Simulation summary

crystal  symmetry  functional  remark  result  experimental value
MgSe  P42/mnm  r2SCAN+D3(BJ)  doubtful: the cell's symmetry or starting geometry may have kept it from a lower structure  average ε∞ 4.081  MgSe (rock salt, Fm-3m): electronic permittivity = 5.9
In₂CCl₂  P3̄m1, No. 164  DFT (PBEsol)  without LO-TO splitting  highest Γ-point phonon frequency 460 1/cm  -
ZnIn2SiO6  R3  DFT (PBEsol)  -  E_f -1.9 eV per atom  -
hafnium tungsten silicide (Hf₂WSi₆)  C222, No. 21  SevenNet-0 (machine-learned potential)  -  bulk modulus B0 171 GPa  -